PBEsol gives Si: the Si(001) surface with 2 N, 1 O and 1 H added, and 1 Si removed, structure 9ae850 a relative energy (starting structure = 0) of -0.02 eV.